Q: What does r2SCAN give for FH7O2V4 (space group P1, triclinic)?
A: The mean distance from H to its 2 nearest neighbours is 1.829 Å.